Calculated properties

Calculations on the (100) surface of Zr2PtSi2 [P4/mbm] (6.3 Å film) with HISS+SOC (remark: doubtful: it includes the strain energy of another functional's geometry) yield a surface energy of 2.06 J/m2.
Calculations on In7HgP4As4 [No. 1] (two solute atoms near each other) with DFT (PBEsol) (remark: doubtful: the cell, or its vacuum, may be too small for this result) yield an interaction energy of the pair (negative for attraction) of 0.023 eV.